crystal & space group & system & theory & result \\
\hline
Ba2SrIn2AsP3 & Cm & - & MACE-MPA-0+D3(BJ) (machine-learned potential) & formation enthalpy -0.8 eV/atom \\
Ag4AlGaB2S8 & C2 & - & PET-OMAD-S (machine-learned potential) & compression modulus 83 GPa \\
potassium hexafluorophosphate (KPF6) & R-3 & (11-20) facet, 3.7 Å film & r²SCAN & average nearest-neighbour interatomic distance 1.756 Å; distance between the top and bottom atomic planes of the slab 2.276 Å; minimum interatomic distance 1.610 Å \\
CN & Pnnm & Ga replacing C, 1 in 32 & HSE & calculated widest band gap in the vicinity of the Fermi level 3.260 eV; calculated energy gap between occupied and unoccupied states 1.081 eV; net spin magnetisation per cell 1 Bohr magnetons; maximum atom-resolved spin moment 0.178 Bohr magnetons \\